First-principles data

compound & symmetry & system & functional & remark & result \\
\hline
bare buckled-dimer Si(100), p(2×2) cell, following HF adsorption to 1.7 × 10¹⁴ molecules cm⁻² & - & A = 1.18 nm² per surface cell & r²SCAN+rVV10 & this method missed its lab check on level shifts & ΔV$_{vac}$ relative to the unmodified surface, referenced to the bulk-like potential in the slab interior 0.19 eV \\
adsorbed NF$_{3}$ on bare Rh(111) & - & coverage 1.01 per nm², reacted: split into N (on Rh) and 3 × F (on Rh), 3 F-N bonds opened & vdW-DF2 & the same calculation in r2SCAN+rVV10 missed its lab check; other products may be lower & energy of reactive adsorption from the gas phase, negative for exothermic adsorption -6.51 eV \\
Co & P63/mmc & cleavage through a sheet of Re on Co sites in the (0001) plane, 4.78 Re per nm² or 1 per 4 primitive cells of the plane, neutral cell, cut between atomic planes 1.98 Å apart & GGA-PBEsol & - & decohesion stress at 2.2 Å opening without atomic relaxation 6.05 GPa \\
aqueous Si-N scission with HF as the etching species (Si(NH$_{2}$)$_{3}$-NHCH$_{3}$ cluster for SiCN) & - & 3 additional explicit H₂O, etchant at 1 mol L⁻¹, associative reaction path & ωB97M-V/SMD//B3LYP-D4 & this method missed its lab check; ωB97M-V's Si-N barriers are far below those from measured etch rates & effective activation Gibbs energy at 25 °C (maximum rise above the lowest preceding minimum, reactants included) 22.8 kJ/mol; common logarithm of the transition-state theory (TST) rate per bond per second in 1 molar etchant at 25 °C 8.8 \\